Sr$_2$In$_2$O$_5$ (C2/m, no. 12); r2SCAN shifted to the HSE06 gap; photon energy hν at the 1 per micron onset of direct absorption 3.53 eV; calculated absorption onset energy minus bandgap 0.50 eV; photon energy hν at the 10 per micron onset of direct absorption 4.32 eV; optical absorption coefficient for vertical transitions at a wavelength of 589 nm 0.00 per μm; ideal solar cell efficiency for a 0.5 μm thick absorber with direct absorption only 1.0 %
ZnMnCrS$_4$ (Imma, no. 74); DFT (r2SCAN) (remark: metallic, and in good metals electrons carry most of the heat); Pugh ratio (K/G) 2.82; v$_l$ 5.79 km/s; transverse wave speed c$_T$ 2.84 km/s; Debye velocity 3.19 km/s; Debye temp. 362 K; κ$_{min}$ 0.92 W/m·K
C$_{17}$H$_{16}$Br$_2$N$_2$O$_2$Zn (P$\bar{1}$, no. 2); r2SCAN+rVV10; first-neighbor distance r(N–H) 1.03 Å; first-neighbor distance r(H–C) 1.08 Å; first-neighbor distance r(N–C) 1.28 Å; first-neighbor distance r(C–O) 1.31 Å; shortest C–C bond length 1.38 Å; first-neighbor distance r(C–Br) 1.90 Å
indium tantalate (I4$_1$md, no. 109); DFT (r2SCAN); mean Bader charge on indium atoms 2.05 e; mean Bader charge on tantalum atoms 3.06 e; mean Bader charge on oxygen atoms -1.28 e
BaMoF$_6$ (R$\bar{3}$, no. 148); r2SCAN+U; net magnetic moment μ 0.25 μ_B/atom
(PCl6)(P5N4Cl12) (P21/m); r2SCAN+rVV10; energy above the convex hull 10 meV/atom; E$_{coh}$ per atom 3.08 eV atom⁻¹; calculated density 2.16 g/cc
CaMnRhP$_2$ (I$\bar{4}$m2, no. 119); DFT (r2SCAN) (remark: metallic, and in good metals electrons carry most of the heat); Pugh ratio (K/G) 1.62; v$_l$ 5.99 km/s; transverse wave speed c$_T$ 3.49 km/s; Debye velocity 3.87 km/s; Debye temp. 458 K; κ$_{min}$ 1.1 W/m·K
Y$_2$Mo$_4$O$_{15}$ (P2$_1$/c, no. 14); DFT (r2SCAN); G 28.4 GPa; Young's modulus of elasticity 70.9 GPa; Poisson coefficient 0.25; calculated density 3.98 g/cc; incompressibility K 43.4 GPa; elastic anisotropy index Aᵁ 0.69